Computed values

formula  symmetry  system  theory  remark  electron effective mass m* [m_0]
SnSi<sub>2</sub>C<sub>3</sub>  P3m1  -  DFT (PBEsol)  -  0.31
Pb<sub>6</sub>SeS<sub>5</sub>  C2/m  -0.75% biaxial strain in the (010) plane  GLLB-SC  doubtful  0.19
CdZnTe2  P3m1  +1.6% biaxial strain in the (0001) plane, other dimensions held  PBE+D3(BJ)  -  0.07
Hf3ZrO8  Amm2  -2.4% uniaxial strain along [010]  DFT (PBEsol)  -  0.88
barium silver hafnium telluride (BaAg<sub>2</sub>HfTe<sub>4</sub>)  Cmm2  at 4 GPa  DFT (PBE)  -  0.32
ZrGeO4  P21/c  -  DFT (PBEsol)  -  0.48
Sn3GeSi2N8  C2  -0.8% uniaxial strain along [010]  WC  -  0.19
indium gallium oxide (In<sub>3</sub>GaO<sub>6</sub>)  R3  -  DFT (PBE)  -  0.16
CdSnO<sub>3</sub> (cadmium metastannate)  C2/m  +2.4% uniaxial strain along [010]  r2SCAN meta-GGA  -  0.21
indium gallium aluminum phosphide (In<sub>2</sub>Ga<sub>2</sub>AlP<sub>5</sub>)  R3m  -1.2% biaxial strain in the (0001) plane  DFT (PBEsol)  -  0.11
K2NiF4-type strontium orthotitanate  -  -  DFT (PBEsol)  doubtful  0.59
Mg<sub>5</sub>STe<sub>4</sub>  R3m  -  DFT (PBEsol)  -  0.22